{"formula": "WAlO4", "sg": "C2/m, No. 12", "case": "substitutional Pd on the Al site, 1 in 8", "xc": "SG4", "substitutional energy [eV]": 7.01}
{"formula": "monoclinic zinc diarsenide", "case": "substitutional Cd on the Zn site (site 1 of 2), 1 in 16", "xc": "rev-vdW-DF2", "remark": "doubtful: it includes the strain energy of another functional's geometry", "substitutional energy [eV]": 0.49}
{"formula": "montebrasite (LiHAlPO5)", "case": "substitutional Sb on the P site, 1 in 4", "xc": "DFT (PBEsol)", "substitutional energy [eV]": 5.41}
{"formula": "LiAgGa2S4", "sg": "I-4", "case": "Pb substituting for Ag, 1 in 4", "xc": "SOGGA", "remark": "doubtful: it includes the strain energy of another functional's geometry", "substitutional energy [eV]": 1.98}